* Mn3FeH (P4/mmm): r2SCAN net moment 1.19 μB/atom
* CaNiAl3Si (Cmcm): PBE net moment 0.00 μB/atom
* CdClF (P213): r2SCAN net moment 0.00 μB/atom
* Cs2HgSnPo4 (C222): r²SCAN+rVV10 net moment 0.00 μB/atom
* Mg7Al2O10 (P-1): r²SCANh net moment 0.00 μB/atom
* Li11Co6O18 (Fdd2): r²SCAN+U (remark: the magnetic order is undecided) net moment 0.09 μB/atom
* RbMn2Be2As3 (P4mm): r²SCAN+rVV10 net moment 0.00 μB/atom
* Ca3Cu3Ge4 (Cmcm): r2SCAN net moment 0.00 μB/atom